Simulation summary

Formula, Space group, Theory, Result
tetragonal LaBaF5, "P4/mmm, No. 123", r2SCAN, VB1–VB2 splitting 0.02 eV
monoclinic UNa2S3, "C2/m, No. 12", r2SCAN, compression modulus 41 GPa
Sc4Pd2CuAl, R-3m, r2SCAN, free-carrier plasma frequency 3.84 eV; r.m.s. Fermi speed 4.26 ×10⁵ m/s; figure of merit ρ_0λ 14.9 ×10⁻¹⁶ Ω m²; plasma frequency along the direction where it is lowest 3.69 eV; largest principal value of ω_p 3.91 eV; resistivity × MFP along the best axis 14.4 ×10⁻¹⁶ Ω m²
orthorhombic AlZn5Rh6, "Cmmm, No. 65", r2SCAN, occupation n_4d per Rh atom 8.7; band center ε_4d − E_F of occupied Rh states -2.06 eV; occupation n_3d per Zn atom 10; band center ε_3d − E_F of occupied Zn states -6.75 eV; occupation n_3p per Al atom 2.3; band center ε_3p − E_F of occupied Al states -3.75 eV